Calculated properties

Within r²SCAN, an O atom (bonded to 3 Ga; 2.78 Å from the defect) at an O vacancy (charge 0; the missing O was bonded to 1 Ga and 3 Zn; nearest metals Zn at 1.7 Å, Ga at 1.8 Å, Zn at 2.2 Å, Zn at 3.3 Å and Zn at 3.5 Å) in amorphous InGaZnO4 of low density (5.53 g/cm³) (remark: such values missed their lab check; a learned potential made the glass) is found to have a quadrupole coupling C_Q of ¹⁷O of 4.65 MHz and a field-gradient asymmetry η of 0.78.